Within transition-state theory on r²SCAN+rVV10, the reaction Ru(tmm)(CO)3 → C7H5O3Ru* + H* (by C-H scission, on the surface's metal atoms; Ru(tmm)(CO)3 = tricarbonyl(trimethylenemethane)ruthenium) at a full inhibitor layer of aniline (bound by aniline → C6H6N* + ½ H2; 4.0 per nm²) on Ru(0001), with a quarter layer of O in hcp hollows (2×2) (1.76 nm² cell, gas at 10 Pa) (remark: not checked against measurements; an unconfirmed saddle; includes a rearrangement of the surface; the inhibitors move aside, over an unknown barrier; with estimated vibrations) is found to have an Arrhenius activation energy at 250 °C, relative to the adsorbed state of 1.89 eV, a log10 of the forward prefactor in s⁻¹ at 250 °C, with the adsorbed state as the initial state of 11.0, a log10 k_fwd (k_fwd in s⁻¹, adsorbed reactant) at 250 °C of -7.2, a log10(k_rev/s⁻¹) at 250 °C of 11.8 and a log10 of the reaction probability at 250 °C of -20.7. The reaction [C2H4S2]H* + Ru(EtCp)2 → [C2H4S2]Ru(EtCp)* + EtCpH (Ru(EtCp)2 = bis(ethylcyclopentadienyl)ruthenium) at a full inhibitor layer of 1,2-ethanedithiol (bound by ethanedithiol → C2H5S2* + ½ H2; 6.1 per nm²), less one molecule per cell, on clean Cu(111) (supercell area 1.48 nm², p_gas = 10 Pa) was studied in transition-state theory on rev-vdW-DF2//r²SCAN+rVV10 (remark: not checked against measurements; the reference layer relaxed to a lower form; with estimated vibrations), where its Arrhenius activation energy for product desorption into the gas phase at 250 °C equals 2.10 eV and its log10 of the desorption rate constant of the gaseous product in s⁻¹ at 250 °C equals -2.6.